First-principles data

## Ni6PdFe5 (Cmmm), uniaxial strain ∥ [100]: -4.5%
vdW-DF2 results
near-Fermi-level density of states (DOS, window half-width ≈ 0.4 eV): 0.983 states/eV per atom
spin polarization near E_F: -30.22 %
largest on-site spin moment: 2.558 μ_B